Calculated properties

## (100) ordered Si0.5Ge0.5 surface (Iba2), hydrogen-terminated film, 10.2 Å thick
r2SCAN results
distance between the film's outermost nuclei other than H: 7.955 Å
shortest distance between two atoms other than H: 2.350 Å

## (111) diamond cubic Si surface (Fd-3m), hydrogen-terminated film, 15.7 Å thick
r2SCAN results
distance between the film's outermost nuclei other than H: 13.31 Å
shortest distance between two atoms other than H: 2.351 Å

## (110) 3C-CSi surface (F-43m), hydrogen-terminated film, 12.3 Å thick
PBEsol results
distance between the film's outermost nuclei other than H: 10.78 Å
shortest distance between two atoms other than H: 1.871 Å

## (311) diamond-cubic Ge surface (Fd-3m), hydrogen-terminated film, 8.7 Å thick
PBE results
distance between the film's outermost nuclei other than H: 7.283 Å
shortest distance between two atoms other than H: 2.464 Å

## SnGeSi (Imm2), (100) surface, 4.1 Å film, hydrogen-capped
PBEsol results
distance between the film's outermost nuclei other than H: 2.364 Å
shortest distance between two atoms other than H: 2.335 Å